First-principles data

YPt2Ge2 (P4/nmm); CHGNet 0.3.0 (machine-learned potential) (remark: without LO-TO splitting); top optical phonon 202 cm-1